Task: estimate the DD-PBE0 on HSE06 geometries result for interstitial O in monoclinic ZrO2 in P21/c (charge -1, spin 1/2, about C1 symmetry, nucleus: Zr with 8 O at 2.06 to 2.37 Å, 2.36 Å from the atom with the most spin) (remark: this charge is never the stable one).
Answer: ⁹¹Zr quadrupole coupling constant C<sub>Q</sub> -33.8 MHz and spin-up minus spin-down electron count in the atom's Voronoi cell -0.004 electrons

Q: What does DD-PBE0 on HSE06 geometries give for the V<sub>O</sub>–Al<sub>Zr</sub> pair in HfZrO<sub>4</sub> in #7 (polar orthorhombic phase, Hf and Zr in alternate (001) planes, charge +2, spin 1/2, on the O site with 2 Hf and 2 Zr at a mean 2.19 Å, about C1 symmetry, nucleus: Zr with 7 O at 2.04 to 2.51 Å, 2.51 Å from the atom with the most spin)?
A: The ⁹¹Zr quadrupole coupling constant C<sub>Q</sub> is -39.5 MHz and the spin-up minus spin-down electron count in the atom's Voronoi cell is -0.006 electrons.